Computed values

Ti2Sn3 [Cmce]; r2SCAN meta-GGA; lightness (L*): 78; color coordinate a*: 0.00; CIE b*: 3; chroma C*: 3